DFT results

1. a-In–Ga–Zn–O with cation ratio In:Ga:Zn = 4:1:1, O atom (bonded to 4 In; 2.75 Å from the defect) at an O vacancy holding two H (charge 0; as two H on metals; the missing O was bonded to 3 In and 1 Zn; nearest metals In at 2.2 Å, Zn at 2.2 Å, In at 2.3 Å, In at 2.5 Å and Ga at 3.2 Å): DFT-r2SCAN (remark: such values missed their lab check; a learned potential made the glass) electric quadrupole coupling constant C_Q of the O-17 nucleus 2.89 MHz, quadrupole asymmetry parameter η 0.27
2. amorphous gallium zinc oxide with an atomic Ga:Zn ratio of 5:1, O atom (bonded to 2 Ga and 1 Zn; 3.00 Å from the defect) at an O vacancy holding two H (charge +2; as one H on metal and a hydroxyl; the missing O was bonded to 3 Ga; nearest metals Ga at 1.9 Å, Ga at 2.0 Å, Ga at 2.1 Å, Zn at 3.0 Å and Ga at 3.1 Å): HSE06 on r2SCAN geometries (remark: such values missed their lab check; a learned potential made the glass) electric quadrupole coupling constant C_Q of the O-17 nucleus 5.00 MHz
3. amorphous indium gallium oxide with an atomic In:Ga ratio of 1:5, O atom (bonded to 1 In and 2 Ga; 2.72 Å from the defect) at interstitial H (charge -1; as H on metal; nearest metals Ga at 1.5 Å, Ga at 2.2 Å, Ga at 2.6 Å, Ga at 3.2 Å and Ga at 3.3 Å): HSE06 on r2SCAN geometries (remark: such values missed their lab check; a learned potential made the glass; usually not the lowest form at this charge) electric quadrupole coupling constant C_Q of the O-17 nucleus 6.43 MHz
4. amorphous In-Zn oxide (In:Zn = 2:1), O atom (bonded to 3 In; 3.52 Å from the defect) at interstitial H (charge -1; as H on metal; nearest metals In at 1.7 Å, Zn at 1.8 Å, In at 2.1 Å, In at 3.3 Å and In at 3.4 Å): LAK on r2SCAN geometries (remark: such values missed their lab check; a learned potential made the glass; usually not the lowest form at this charge) electric quadrupole coupling constant C_Q of the O-17 nucleus 4.03 MHz
5. amorphous In-Ga-Zn oxide (In:Ga:Zn = 3:1:1), O atom (bonded to 1 Ga and 3 Zn at 1.86 to 2.06 Å), defect-free, quenched sample 5: r2SCAN with semicore states (remark: such values missed their lab check; a learned potential made the glass) electric quadrupole coupling constant C_Q of the O-17 nucleus -2.96 MHz
6. amorphous indium zinc oxide with an atomic In:Zn ratio of 5:1, O atom (bonded to 3 In and 1 Zn; 3.34 Å from the defect) at interstitial H (charge -1; as a hydroxyl; nearest metals Zn at 2.5 Å, In at 2.6 Å, In at 2.6 Å, In at 2.7 Å and In at 3.1 Å): HSE06 on r2SCAN geometries (remark: such values missed their lab check; a learned potential made the glass; it may ionize in a larger cell; metals trap two of the electrons, and in HSE06 such forms are almost never as stable as charge +1; includes a lasting rearrangement of the glass) electric quadrupole coupling constant C_Q of the O-17 nucleus -2.14 MHz
7. amorphous gallium zinc oxide with an atomic Ga:Zn ratio of 1:1, O atom (bonded to 2 Ga and 1 Zn; 3.62 Å from the defect) at an O vacancy (charge 0; the missing O was bonded to 3 Ga; nearest metals Ga at 1.6 Å, Ga at 1.7 Å, Ga at 2.4 Å, Zn at 3.0 Å and Zn at 3.4 Å): LAK on r2SCAN geometries (remark: such values missed their lab check; a learned potential made the glass) electric quadrupole coupling constant C_Q of the O-17 nucleus -3.04 MHz
8. amorphous gallium zinc oxide with an atomic Ga:Zn ratio of 1:2, O atom (bonded to 2 Ga and 1 Zn; 3.05 Å from the defect) at interstitial H (charge +1; as a hydroxyl; nearest metals Zn at 2.3 Å, Zn at 2.5 Å, Ga at 2.6 Å, Zn at 2.8 Å and Ga at 2.9 Å): HSE06 on r2SCAN geometries (remark: such values missed their lab check; a learned potential made the glass; includes a lasting rearrangement of the glass) electric quadrupole coupling constant C_Q of the O-17 nucleus 5.25 MHz
9. amorphous indium gallium oxide with an atomic In:Ga ratio of 3:1, O atom (bonded to 2 In and 2 Ga at 1.93 to 2.24 Å), undefected host, quenched structure no. 7: LAK on r2SCAN geometries (remark: such values missed their lab check; a learned potential made the glass) electric quadrupole coupling constant C_Q of the O-17 nucleus 1.85 MHz
10. a-In–Ga–Zn–O with cation ratio In:Ga:Zn = 2:1:3, O atom (bonded to 2 In and 1 Zn at 1.92 to 2.11 Å), undefected host, quenched structure no. 3: r2SCAN with semicore states (remark: such values missed their lab check; a learned potential made the glass) electric quadrupole coupling constant C_Q of the O-17 nucleus 5.59 MHz
11. amorphous indium gallium oxide with an atomic In:Ga ratio of 1:1, O atom (bonded to 1 In and 2 Ga; 3.19 Å from the defect) at an O vacancy (charge 0; the missing O was bonded to 3 In and 1 Ga; nearest metals In at 1.7 Å, In at 2.0 Å, In at 2.4 Å, Ga at 2.4 Å and Ga at 3.4 Å): HSE06 on r2SCAN geometries (remark: such values missed their lab check; a learned potential made the glass) electric quadrupole coupling constant C_Q of the O-17 nucleus 5.48 MHz
12. a-In2O3, O atom (bonded to 3 In; 3.30 Å from the defect) at an O vacancy (charge 0; the missing O was bonded to 4 In; nearest metals In at 1.9 Å, In at 2.0 Å, In at 2.4 Å, In at 2.5 Å and In at 3.6 Å): LAK on r2SCAN geometries (remark: such values missed their lab check; a learned potential made the glass; it may ionize in a larger cell) electric quadrupole coupling constant C_Q of the O-17 nucleus 5.37 MHz